Calculated properties

LAK on r2SCAN geometries gives an O atom (bonded to 1 In, 1 Ga and 2 Zn at 1.83 to 2.50 Å) in a-InGaZnO4 obtained at a quenching rate of 270 K ps⁻¹ (defect-free, quenched sample 7) (remark: such values missed their lab check; a learned potential made the glass) a ¹⁷O quadrupole coupling constant (C_Q) of -3.36 MHz.